cubic IrSn2 (space group Fm-3m, No. 225) was studied in r²SCAN, where its DOS within ~0.2 eV of E_F equals 0.402 states/eV per atom, its Fermi-surface average of v_F equals 8.115 10⁵ m/s, its ħω_p (directional average) equals 5.969 eV and its bulk resistivity × MFP, directional mean equals 12.13 10⁻¹⁶ Ω m².